hexagonal MoP(0001) on rhombohedral RbSmO₂(0001)
functional: r2SCAN+rVV10 with HSE06 band edges
remark: this method failed a lab check: a barrier's change between two metals on one substrate; 4f levels left out
Schottky barrier height for electrons: 4.23 eV
Schottky barrier height for holes: 0.66 eV

Ir₂Si on an O-terminated diamond(111) substrate
functional: r2SCAN with HSE06 band edges
remark: this method failed its lab check
Schottky barrier height for electrons: 3.47 eV
Schottky barrier height for holes: 1.82 eV

junction between InAlN (In fraction 0.125) and AlGaN (Al fraction 0.1875), strained to ZnO (0001)
functional: HSE06 + spin-orbit coupling
remark: this method failed a lab check: barrier for holes
valence-band edge of In₀.₁₂₅Al₀.₈₇₅N above that of Al₀.₁₈₇₅Ga₀.₈₁₂₅N: -0.305 eV

W₂B(101) (CuAl2 type)/Ba(110) interface
functional: r2SCAN+rVV10
interface separation energy: 2.29 J/m²
work of adhesion (capped at twice the metal surface energy): 0.80 J/m²
wetting angle: 0 degrees
equilibrium interfacial distance d0: 2.36 angstrom